Relaxed structures from a DFT study of interstitial O near the interface of amorphous Al2O3 on amorphous In3GaZn2O8

They can include metastable forms and reference structures, such as a clean host or a free molecule. Learned potentials proposed many of the starting structures, and made any amorphous part.

A periodic cell (Al104Ga20In60O317Zn40, charge -2), relaxed in HSE06:
541
Lattice="11 11 0 -11 11 0 0 0 26.1985" pbc="T T T"
O -3.459 9.457 0.241
O 0.323 10.043 0.208
O 0.219 21.023 0.245
O 7.498 9.433 0.274
In -2.741 14.529 0.341
In -2.725 3.508 0.365
O 5.373 7.159 0.389
In 2.588 3.629 0.623
O -5.471 7.202 0.579
Zn -4.105 11.218 0.747
Zn -7.41 11.279 0.741
Zn 3.603 11.315 0.749
In 2.608 14.716 0.665
Zn 6.893 11.209 0.777
O -1.766 5.162 1.024
Ga -5.248 5.322 1.028
O -5.148 14.246 0.977
Ga -5.236 16.32 1.011
In 3.399 7.411 1.083
O 1.274 7.679 1.127
In -1.631 9.062 1.077
O 6.03 14.21 1.136
In 3.465 18.476 1.076
O 1.305 18.72 1.122
In -1.635 20.066 1.068
O -1.491 15.919 1.22
O 3.843 5.169 1.358
In 0.117 5.941 1.404
O 3.887 16.215 1.405
In 0.188 17.001 1.434
Zn 0.076 2.332 1.585
Zn -0.002 13.466 1.603
O -1.801 2.243 1.695
O 3.258 9.648 1.728
O -1.871 13.178 1.665
O -7.735 9.63 1.78
Zn -9.679 9.741 1.927
Zn 1.326 9.717 1.937
O -7.695 12.964 1.949
O 3.332 13 1.911
O 1.045 3.918 2.268
O 1.14 14.887 2.317
O -1.537 7.469 2.408
O -5.121 11.13 2.436
O 5.85 11.117 2.426
O -1.545 18.46 2.389
O -2.128 10.448 2.602
O 8.845 10.468 2.603
O -10.134 11.754 2.602
O 0.861 11.792 2.554
O -4.468 5.684 2.744
Zn -2.529 5.717 2.722
In -5.604 13.149 2.668
O -4.466 16.729 2.733
Zn -2.52 16.686 2.657
In 5.379 13.125 2.752
O -7.087 7.236 3.146
O 3.909 7.228 3.119
Zn 4.108 5.128 3.365
Zn 4.131 16.155 3.406
Zn -2.111 2.685 3.521
Ga 10.32 11.048 3.52
Ga -0.658 11.077 3.483
Ga -8.638 12.495 3.499
Ga 2.341 12.536 3.456
Zn -2.111 13.699 3.494
O 0.579 6.467 3.604
In -6.751 9.41 3.601
O 0.27 9.425 3.632
In 4.25 9.424 3.557
O 0.581 17.473 3.613
O 0.246 20.404 3.641
O 7.172 12.945 3.946
O -3.834 12.973 3.912
O -1.559 4.472 4.022
Ga -0.781 7.716 4.098
In -3.743 10.701 4.128
In 7.254 10.681 4.145
O -6.238 14.482 4.115
O -1.555 15.461 4.056
Ga -0.8 18.708 4.097
O -4.868 8.926 4.213
O 6.119 8.919 4.194
O 4.747 14.489 4.169
In 0.652 4.395 4.297
Zn 2.326 7.064 4.287
O -7.532 11.27 4.345
O 3.489 11.312 4.288
In 0.647 15.4 4.318
Zn 2.323 18.066 4.298
O -0.959 1.458 4.618
In -4.567 6.896 4.579
In 6.435 6.887 4.57
O -0.968 12.46 4.601
O 2.681 5.23 4.817
O 2.677 16.236 4.836
O 1.78 2.552 4.9
O 1.78 13.548 4.899
O -2.454 7.12 4.999
O -2.461 18.137 5.001
O 2.947 8.661 5.22
O -8.064 8.647 5.252
Zn 1.199 9.473 5.377
Zn 1.188 20.462 5.385
O -2.201 10.163 5.606
O 8.814 10.163 5.602
In -4.695 13.882 5.572
In 6.314 13.872 5.606
O -4.142 4.983 5.677
O -4.147 15.986 5.678
O -0.16 8.087 5.883
O -0.165 19.075 5.891
In -2.035 4.971 6.046
Zn -6.664 11.513 6.046
O -4.648 11.507 5.981
Zn 4.322 11.497 6.026
O 6.342 11.483 5.985
In -2.039 15.959 6.061
In 3.093 3.879 6.24
In 3.112 14.857 6.222
O 0.122 4.843 6.275
O -5.813 6.937 6.28
O 5.177 6.934 6.267
O 0.123 15.839 6.301
Zn 1.164 1.567 6.531
In -1.858 12.044 6.469
In 9.153 12.039 6.483
Zn 1.166 12.564 6.526
O -6.482 13.407 6.599
O 4.522 13.38 6.61
O -2.899 13.937 6.746
O -2.886 2.938 6.752
In -2.123 8.394 6.818
In -2.124 19.387 6.818
O -9.838 10.634 6.873
O 1.182 10.633 6.871
Zn 0.374 6.564 7.052
In -7.107 8.242 7.127
In 3.895 8.247 7.112
Zn 0.374 17.562 7.064
Zn -5.138 5.455 7.311
Zn -5.148 16.456 7.306
O -0.399 2.012 7.506
O -0.402 13.009 7.489
O -1.649 6.402 7.633
O -6.671 10.278 7.6
O 4.319 10.279 7.594
O -1.661 17.399 7.638
O 2.124 2.804 7.767
O 2.127 13.8 7.76
O 1.784 7.746 7.862
O 1.78 18.749 7.877
O -3.813 8.734 7.973
O 7.184 8.737 7.968
In -4.551 10.748 7.986
In 6.442 10.75 7.992
O 4.158 4.709 8.086
O 4.172 15.698 8.083
Ga 0.934 9.452 8.223
Ga 0.931 20.456 8.232
O -2.639 11.553 8.396
O 8.361 11.551 8.399
In -6.99 13.525 8.703
In 4.009 13.519 8.702
O -0.815 9.135 8.793
In -3.227 13.764 8.841
O -0.818 20.141 8.805
O -4.174 4.81 8.921
O -5.047 12.702 8.93
O 5.961 12.706 8.932
In 7.786 13.766 8.851
O -4.187 15.812 8.921
In 0.37 2.988 9.121
In 0.364 13.987 9.104
Zn -2.36 5.582 9.247
O -6.624 8.015 9.22
O 4.375 8.013 9.209
Zn -2.371 16.58 9.25
O -1.559 3.828 9.714
O -1.57 14.823 9.704
Zn 2.26 7.502 9.813
O -9.165 9.636 9.841
O 1.834 9.629 9.833
Zn 2.256 18.509 9.824
In -4.445 8.138 9.866
In 6.551 8.135 9.857
In -7.029 10.085 9.851
In 3.968 10.08 9.851
In 4.801 5.212 10.048
O -7.707 12.04 9.977
O 3.292 12.038 9.979
In 4.803 16.207 10.045
O -4.92 10.164 10.168
O 6.076 10.16 10.167
In -1.732 11.083 10.181
In 9.278 11.079 10.18
O -0.105 1.288 10.346
Ga -0.864 8.057 10.345
O -0.108 12.285 10.328
O 1.796 3.77 10.401
O -2.508 7.189 10.404
O 1.79 14.76 10.391
O -2.512 18.189 10.405
Ga -0.868 19.055 10.35
O 0.507 6.912 10.632
O 0.505 17.912 10.638
Zn -9.447 11.434 10.685
Zn 1.544 11.426 10.668
O -6.405 14.261 10.713
O 4.594 14.258 10.71
Zn -5.051 12.639 10.931
Zn 5.957 12.649 10.93
O -3.034 12.672 10.886
O 7.978 12.673 10.891
O 3.191 17.317 11.05
O 3.191 6.322 11.052
O -5.013 6.513 11.133
O 5.984 6.519 11.133
O -1.178 9.517 11.521
O -1.178 20.516 11.525
Ga -8.031 13.832 11.586
Ga 2.963 13.814 11.573
In 1.397 16.329 11.845
In -1.785 2.963 11.898
In 1.396 5.339 11.856
In -1.806 13.971 11.887
O -7.29 9.537 12.019
O 3.713 9.537 12.016
Zn -3.156 6.414 12.154
Zn -3.163 17.421 12.159
In -6.538 7.483 12.294
In 4.463 7.485 12.299
O 2.092 12.347 12.309
O -8.894 12.362 12.322
O -0.153 3.985 12.444
O -0.172 14.995 12.423
O -3.057 4.548 12.605
O -3.078 15.55 12.601
O -4.798 8.549 12.73
O 6.203 8.549 12.737
O -5.655 12.225 12.699
O 5.342 12.228 12.691
Zn -5.504 10.337 12.816
Zn 5.51 10.339 12.804
O 2.892 15.139 12.847
O 2.9 4.157 12.86
O -0.955 1.429 13.334
Ga -1.096 8.981 13.311
O -0.981 12.419 13.316
Ga -1.095 19.983 13.313
O -2.329 7.602 13.502
O -2.327 18.603 13.506
Ga 0.866 1.471 13.641
Ga 0.84 12.454 13.615
O 0.61 8.406 13.739
In -8.546 9.454 13.674
In 2.458 9.458 13.673
O 0.611 19.4 13.737
O 0.853 5.703 13.983
O 3.401 7.537 14.017
O 0.857 16.693 13.98
O 3.394 18.529 14.01
Al -0.054 15.23 14.148
Al -0.038 4.229 14.17
Ga -5.111 13.048 14.224
Ga 5.907 13.041 14.214
O 5.675 14.884 14.237
Al -3.485 4.219 14.285
O -5.338 14.889 14.252
Al -3.495 15.223 14.287
Zn 3.825 4.476 14.425
Zn 3.837 15.457 14.398
O -3.301 13.421 14.454
O 7.714 13.421 14.454
In -3.894 8.519 14.605
In 7.111 8.528 14.609
O -9.641 10.971 14.586
O 1.35 10.972 14.58
O -4.666 10.465 14.695
O 6.385 10.498 14.67
O 0.94 13.906 14.736
O 0.961 2.915 14.774
O -1.588 9.948 14.832
O 9.428 9.953 14.832
Al 0.735 7.106 14.947
Al 0.732 18.098 14.941
O -1.564 4.508 15.02
O -1.575 15.512 14.998
In -1.869 12.096 15.223
In 9.159 12.105 15.233
O -3.736 5.7 15.355
O -3.736 16.705 15.356
O -7.954 9.376 15.729
O 3.063 9.398 15.726
O -0.814 7.266 15.848
O -0.81 18.267 15.848
O 4.045 5.791 15.941
Al -2.042 5.973 15.943
Al -7.379 7.631 15.864
Al 3.631 7.648 15.875
O -5.394 7.679 15.948
O 5.619 7.686 15.95
O -5.759 12.585 15.947
O 5.255 12.587 15.939
O 4.037 16.772 15.915
Al -2.041 16.974 15.936
O 1.913 6.901 16.203
O 1.903 17.875 16.204
O 3.017 3.565 16.328
Al -1.244 8.97 16.311
Al -9.177 10.533 16.303
Al 1.821 10.54 16.297
Al -4.868 11.071 16.315
Al 6.178 11.091 16.296
O 3.01 14.536 16.292
Al -1.238 19.976 16.31
Al -5.246 5.854 16.401
Al 5.766 5.866 16.416
Al 1.215 13.664 16.504
Al 1.24 2.682 16.558
O -2.938 8.485 16.622
O 8.071 8.489 16.617
O -0.608 2.108 16.695
O -0.622 13.091 16.672
Al 2.363 16.2 16.712
Al 2.38 5.244 16.756
O -3.184 11.416 16.795
O 7.852 11.434 16.8
O 0.28 9.714 16.948
O -8.948 12.16 16.896
O 2.031 12.169 16.893
Al -6.461 13.881 16.992
Al 4.528 13.861 16.985
O 0.64 15.336 17.027
O 0.271 20.733 16.963
O 0.66 4.372 17.053
O -5.26 15.191 17.235
O 5.721 15.183 17.234
O 5.508 9.866 17.346
Al -1.231 3.609 17.414
O -5.527 9.846 17.396
Al -1.227 14.597 17.403
O -2.126 5.183 17.52
Al -4.485 8.279 17.49
Al 6.524 8.297 17.493
O -2.112 16.172 17.507
O -2.959 13.896 17.816
O 8.038 13.913 17.834
O -7.175 7.758 17.87
O 3.861 7.798 17.881
O -4.393 6.415 17.96
O -4.378 17.419 17.976
Al -3.745 4.479 18.116
Al -3.725 15.473 18.12
O -8.426 10.265 18.208
O 2.559 10.281 18.183
Al 4.092 9.476 18.314
Al -6.934 9.411 18.362
Al -3.108 12.249 18.352
Al 7.906 12.261 18.365
O 2.547 5.389 18.506
O -6.806 13.048 18.478
O 4.172 13.023 18.474
O 2.525 16.328 18.46
Al 0.85 9.628 18.694
Al -8.49 12.146 18.747
Al 0.822 20.668 18.718
O 1.427 2.635 18.78
Al 2.506 12.153 18.75
O 1.412 13.615 18.816
Al 2.68 17.985 18.97
Al 1.085 4.438 19.09
Al 2.804 7.03 19.071
Al 1.091 15.403 19.112
O -0.81 3.536 19.186
O 1.367 8.024 19.23
O -4.221 8.554 19.238
O 6.807 8.581 19.231
O -4.554 11.617 19.16
O 6.453 11.666 19.158
O -0.81 14.53 19.186
O 1.305 19.031 19.181
O -0.832 9.116 19.288
O -0.845 20.152 19.339
O -0.012 5.805 19.414
O -1.686 11.913 19.356
O 9.321 11.931 19.381
Al -0.113 1.894 19.535
O 0.772 11.254 19.54
Al -0.133 12.889 19.54
O 0.03 16.788 19.481
O -10.199 11.279 19.554
Al -3.813 6.834 19.696
Al -3.804 17.876 19.695
O -3.515 4.791 19.866
Al -0.344 7.468 19.927
O -3.469 15.721 19.866
Al -0.359 18.48 19.933
Al -1.59 5.085 19.964
O 4.516 9.631 20.017
Al -5.948 12.548 19.988
Al 5.031 12.55 19.998
Al -1.585 16.07 19.977
O -2.09 17.841 20.013
O -2.106 6.858 20.052
O -6.517 9.38 20.147
Al -4.668 10.002 20.292
Al 6.306 10.017 20.283
Al -1.539 10.384 20.251
Al 9.463 10.421 20.305
O -7.656 11.891 20.402
O 3.283 11.941 20.469
O 3.398 17.808 20.566
O 3.533 6.819 20.669
O 1.759 4.397 20.894
O -5.113 6.423 20.857
O 6.042 6.377 20.927
O 1.825 15.356 20.921
O -3.054 10.216 21.032
O -5.046 13.812 20.962
O 5.864 13.914 20.951
O 7.935 10.216 21.055
O 0.41 1.985 21.252
Al -6.212 7.813 21.287
O 0.411 12.953 21.274
Al -4.813 15.618 21.333
Al 6.103 15.69 21.324
O -5.452 11.344 21.39
O 5.593 11.455 21.411
O 1.981 9.841 21.491
Al 3.728 10.419 21.466
Al 0.927 11.243 21.452
O -1.184 4.665 21.629
Al 2.943 5.484 21.64
O 0.13 7.431 21.638
O -9.007 9.883 21.559
Al -7.281 10.524 21.555
Al -10.056 11.314 21.617
O -1.173 15.666 21.649
O -0.631 10.474 21.732
Al 2.909 16.546 21.682
O 0.091 18.493 21.658
Al 4.95 7.473 21.826
O 10.38 10.524 21.794
O -4.843 8.793 21.94
O 6.083 8.86 21.94
Al 1.374 3.138 22.081
O 4.4 4.577 22.09
Al 1.338 14.143 22.099
Al -4.473 12.647 22.268
Al 6.488 12.779 22.261
O 4.325 15.62 22.253
Al 1.67 8.187 22.374
Al 1.651 19.235 22.393
Al 0.109 5.761 22.524
Al 0.068 16.802 22.545
O -7.417 8.361 22.559
O 3.542 8.472 22.597
Al -3.459 9.574 22.626
Al 7.485 9.592 22.635
O -2.845 13.302 22.696
O 8.141 13.33 22.694
O -3.849 4.884 22.831
O 1.897 6.332 22.802
O -8.168 13.55 22.842
O 1.84 17.38 22.811
O -3.838 15.823 22.887
Al -2.182 4.155 23.003
O 2.71 13.46 23.041
Al -2.191 15.145 23.023
O 0.616 4.072 23.332
O -7.133 10.99 23.33
O 3.947 10.984 23.26
O -2.038 8.899 23.43
Al -0.584 10.019 23.413
O 0.98 11.443 23.416
O 0.631 15.105 23.35
O -2.105 19.853 23.402
Al -0.699 20.918 23.413
O -3.922 11.065 23.545
O -9.896 11.712 23.453
Al -6.76 14.438 23.487
Al 4.113 14.409 23.523
O 5.059 6.75 23.567
O 7.046 11.086 23.598
O -5.537 13.063 23.635
O -1.237 5.895 23.738
O 5.56 13.388 23.683
O -1.252 16.882 23.77
O 0.703 8.831 23.851
Al 2.607 11.882 23.862
O 0.704 19.918 23.868
O -6.035 6.529 24.053
Al -8.253 12.181 24.091
Al -4.513 5.801 24.217
Al -6.907 8 24.194
Al 4.056 8.051 24.218
Al 8.488 12.445 24.217
Al -2.514 12.468 24.239
Al -5.623 10.925 24.256
Al 5.378 10.903 24.302
Al -4.662 16.636 24.322
Al -1.803 7.389 24.383
Al -1.918 18.342 24.4
O 9.806 11.275 24.513
O -1.654 3.358 24.607
O -1.193 11.315 24.574
O -1.635 14.356 24.606
O -3.644 18.226 24.649
O -5.801 15.292 24.727
O -3.498 7.144 24.81
O -5.645 9.175 24.754
O 5.278 9.218 24.839
Al 0.093 3.75 24.954
Al 0.085 14.828 24.983
O -7.466 13.607 25.212
O 2.733 8.011 25.337
Al -10.469 11.515 25.271
O 4.01 14.396 25.304
O 2.757 19.047 25.331
Al 0.502 11.586 25.36
O 2.324 11.577 25.535
Al -5.493 13.533 25.491
O -4.44 4.643 25.563
Al 0.943 8.398 25.608
O -8.728 11.297 25.579
O -3.609 12.838 25.589
O 7.451 12.789 25.633
Al 5.686 13.613 25.589
Al 0.944 19.426 25.613
Al 6.456 8.247 25.748
O -0.834 18.76 25.733
O 0.47 2.231 25.838
O -0.801 7.772 25.77
Al -4.517 8.255 25.762
O 5.17 11.804 25.828
O -5.793 11.678 25.873
O 0.46 13.304 25.865
O 1.017 4.851 25.98
O 1.07 15.902 25.989
O -3.863 16.171 25.967
